Calculated properties

Cu1 Zn1 in Pm-3m, tensile loading in the [111] direction, uniaxial stress state | DFT (PBEsol) | true stress at 1% tensile strain 2.47 GPa | true stress at 2.5% tensile strain 5.49 GPa
Zn and Sn co-doped wurtzite GaN (25% and 25% of cation sites, respectively), σ = 0, monodomain, single SQS configuration, Ga24Zn12Sn12N48 | r2SCAN meta-GGA (remark: not checked against measurements; the gap is narrow, which makes responses unsure) | elastic stiffness constant C11 289 GPa | elastic stiffness constant C12 119 GPa | elastic stiffness constant C13 92 GPa | elastic stiffness constant C33 316 GPa | elastic stiffness constant C44 74 GPa
N diffusion along the coincidence interface of Ir(111) with N-terminated WC-type TaN(0001), 16:13 lattice match, 13.9° rotation, strains of 2.7% and 2.7% in TaN | DFT (PBEsol) (remark: the same calculation in r2SCAN missed its lab check; an idealized interface; some host atoms leave their sites in the lowest form) | interstitial N migration energy along [-101] 1.19 eV | interstitial N migration energy along [1-21] 1.19 eV
Al(C2H5)3I on the θ-CuAl2(101) surface terminated by Al and Cu | r2SCAN+rVV10//rev-vdW-DF2 (remark: the same calculation in rev-vdW-DF2 missed its lab check) | ΔEf [Al(s), CH4(g), HI(g), H2(g) reference] 2.16 eV
N2 O1 Si2, N PKA, sinoite structure, axes c < b < a, PKA bonded to 3 Si, 200-atom supercell, 0 K, recoil about 3° off [010] and 26° from the nearest bond direction, impact parameter 0.6 Å to the N atom 2.8 Å ahead, single trajectory at 27.1 eV PKA energy | r2SCAN molecular dynamics | final count of defect atoms (interstitials + shifted atoms + antisites) 2 | number of atoms relocated to another lattice site of their own species 0.00 | final PKA distance d_final from its starting site 1.4 Å
gaseous MoCl2(NCMe), name: (acetonitrile)dichloromolybdenum | PBE0-D3(BJ)//ωB97X-D3(BJ) (remark: not checked against measurements; a ground state's spin is unsure; the ion may have a lower form) | adiabatic electron affinity 1.68 eV
all-amorphous SiO2-on-InGaZnO4 stack, O atom (bonded to 1 Si at 1.68 Å and 2 In at 2.11 to 2.29 Å; 2.8 Å from the defect's centre; 0.3 Å into the amorphous SiO2 from the interface) at an O vacancy with added Cl (charge +1; 1.5 Å into the amorphous InGaZnO4 from the interface) in a stack | r2SCAN ΔSCF on HSE06 geometries (remark: atoms' shifts narrowly missed their lab check; one small model of the interface) | O 1s BE shift vs. the same atom without the defect 0.71 eV
the reaction CNH* → CN* + H* on Ni/Si-terminated NiSi(111) | rev-vdW-DF2 (remark: not checked against measurements) | reaction energy for separately adsorbed reactants and products -0.26 eV
h-BN, (C(N) + v(B)) complex, defect charge -1, spin quantum number S = 1/2, quasi-C1 symmetry, lattice fixed at experiment | r2SCAN on HSE06 geometries (remark: a lower, rearranged state exists) | total boron spin population 0.18 electrons | total carbon spin population 0.61 electrons | total nitrogen spin population 0.21 electrons
gaseous GeMeCl, name: chloro(methyl)germanium | binary-encounter-Bethe (BEB) theory on G0W0 levels//ωB97X-D3(BJ) (remark: this method missed its lab check) | peak total electron-impact ionisation cross-section 10.7 Å²
Ta4N5 in I4/m, interstitial B, most stable site, B next to 3 N, B taken from B2H6 with release of H2 | RPBE on rescaled r2SCAN geometries (remark: not checked against measurements) | heat of solution without zero-point correction 3.10 eV | ZPE-corrected solution energy (ZPE from r2SCAN) 2.82 eV
bare (110)-oriented W, band of the bend of CH bonded to two C and two W (mixed with the bend of CH bonded to two C and W; the 5th highest in wavenumber of 5 such; one mode per cell) at the reacting site after the step RuCp2 → Ru(C5H5)* + C5H5*, simulation cell of 1.1 nm² | r2SCAN+rVV10 (remark: such values missed their lab check in r2SCAN+rVV10; the product may have lower forms) | harmonic normal-mode frequency 742 cm^-1
amorphous oxide with a metal composition of In:Ga:Zn = 2:3:1, Ga atom (with a share of the trapped electrons; neighbours O at 1.94, 1.97 and 2.03 Å; nearest metal In at 2.80 Å; 4.64 Å from the defect) at interstitial H (charge -1; as a hydroxyl; nearest metals Zn at 2.4 Å, Zn at 2.5 Å, In at 2.6 Å, Ga at 2.9 Å and Ga at 3.3 Å) | r2SCAN meta-GGA (remark: a learned potential made the glass; metals trap two of the electrons, and in HSE06 such forms are almost never as stable as charge +1; includes a lasting rearrangement of the glass) | s-electron gain inside the atomic sphere vs. the same atom with no defect 0.13
N1 Ti1 in Fm-3m, Sc(Ti), chemical-potential range limited by precipitation of the pure elements or by vacancies forming spontaneously, without other compounds as competing phases | PBEsol on r2SCAN geometries (remark: not checked against measurements) | Sc impurity formation energy in the Ti-rich limit, referenced to bulk Sc -1.31 eV | Sc impurity formation energy in the N-rich limit, referenced to bulk Sc -3.85 eV
adlayer of ZrCp on Al-terminated D023-ZrAl3(110), A = 2.45 nm² | optB88-vdW//rev-vdW-DF2 (remark: not checked against measurements) | mean energy of formation per adsorbate from Zr(s), CH4(g) and H2(g) at 0.4 per nm² 3.42 eV | mean energy of formation per adsorbate from Zr(s), CH4(g) and H2(g) at 0.8 per nm² 3.41 eV | mean energy of formation per adsorbate from Zr(s), CH4(g) and H2(g) at 1.6 per nm² 3.41 eV | mean energy of formation per adsorbate from Zr(s), CH4(g) and H2(g) at 2.0 per nm² 3.43 eV | mean energy of formation per adsorbate from Zr(s), CH4(g) and H2(g) at 2.9 per nm² 3.53 eV | mean energy of formation per adsorbate from Zr(s), CH4(g) and H2(g) at 3.3 per nm² 3.67 eV
hydroxylated anatase TiO2(001) with 4.7 terminal OH/nm², reaction O-H* + SiH2(NEt2)2 → O-SiH2(NEt2)* + HNEt2 (first ligand exchange), surface supercell of 1.28 nm² | r2SCAN+rVV10 (remark: this method missed its lab check on barriers; a barrierless path may exist; a higher saddle may lie on the way; the saddle covers only a later part of the step) | energy barrier measured from the start of the path 0.10 eV | TS energy vs. separated reactants -1.02 eV | ΔE‡_overall, largest rise from any state to a subsequent one, desorption step included 0.46 eV